HSE06+D3 predicts that an atomically thin sheet of In2S3 (Cm) (N = 3 layers) (remark: doubtful) has an ionization potential of 6.75 eV.